Simulation summary

Within DFT (r2SCAN), Sc4GaTe3 (P2/c) is found to have a shear modulus of 39.0 GPa, a Young's modulus of 97.4 GPa, a Poisson ratio of 0.25, a density of 5.32 g/cm³, a hydrostatic bulk modulus of 64.5 GPa and a universal anisotropy index of 0.43.
Within DFT (r2SCAN), Ti$_{3}$Co$_{2}$In (P4/mmm) is found to have a quadrupole coupling size (In) of 170 MHz and a highest NQR line (In) of 28.4 MHz.
Na$_{2}$ScCl$_{5}$ (Cmcm) was studied in r2SCAN+rVV10, where its electron mass (along a) equals 1.6 m_e, its electron mass (along b) equals 9.2 m_e and its electron mass (along c) equals 25 m_e.
MnNi$_{5}$ (Cmmm) was studied in DFT (r2SCAN), where its states at the Fermi level equals 0.63 per eV per atom.
Within DFT (r2SCAN), Ni$_{8}$P (I4/mmm) is found to have a colour CIELAB (L*) of 85, a colour CIELAB (a*) of -1, a colour CIELAB (b*) of 3 and a colour CIELAB (C*) of 3.
Within DFT (r2SCAN), Ni2Pt6Sn (C2/m) is found to have a computed band gap of 0.0 eV.
Within DFT (r2SCAN), La$_{2}$AgAl$_{3}$Ge$_{4}$ (P$\bar{4}$m2) is found to have a resistivity times mean free path along worst axis of 105 ×10⁻¹⁶ Ω m².
BeSeO$_{3}$ (Pbca) was studied in hybrid DFT (HSE06), where its computed band gap equals 6.2 eV.
Within hybrid DFT (HSE06), Cs6Cr2O7 (P21/c) is found to have a sizes of the largest moments within atomic spheres (Cr) of 1.50 μB.
Within DFT (r2SCAN), BaNiN (Pnma) is found to have a shear modulus of 26.6 GPa, a Young's modulus of 69.8 GPa, a Poisson ratio of 0.31, a density of 5.86 g/cm³, a hydrostatic bulk modulus of 62.0 GPa and a universal anisotropy index of 0.15.
Within r2SCAN+U, Li2Fe2TiO5 (P1) is found to have an electron density of states mass of 14 m_e, an effective density of conduction states at 300 K of 1.3e+21 per cm³, a distance to the next conduction band of its spin of 0.01 eV, a hole mass of 42 m_e, a hole density of states mass of 21 m_e and an effective density of valence states at 300 K of 2.3e+21 per cm³.
Within DFT (r2SCAN), AuHf₃N (Cmcm) is found to have a mean Bader basin volume (Hf) of 14.9 Å³, a mean Bader basin volume (Au) of 27.4 Å³ and a mean Bader basin volume (N) of 12.2 Å³.
HgPbP$_{14}$ (Pnma) was studied in hybrid DFT (HSE06), where its computed band gap equals 2.0 eV.
AgCdAsO$_{4}$ (Fdd2) was studied in DFT (r2SCAN), where its volume equals 14 Å³ per atom.
RhAu$_{3}$Zn$_{4}$ (P4/mmm) was studied in DFT (r2SCAN), where its plasma frequency equals 6.77 eV, its rms Fermi velocity equals 10.5 ×10⁵ m/s, its resistivity times mean free path equals 11.8 ×10⁻¹⁶ Ω m², its lowest plasma frequency equals 5.74 eV, its highest plasma frequency equals 7.24 eV and its resistivity times mean free path along best axis equals 10.2 ×10⁻¹⁶ Ω m².
Ni$_{5}$InAs (P4/mmm) was studied in DFT (r2SCAN), where its nearest neighbours (Ni–As) equals 2.32 Å, its nearest neighbours (Ni–In) equals 2.63 Å and its nearest neighbours (Ni–Ni) equals 2.63 Å.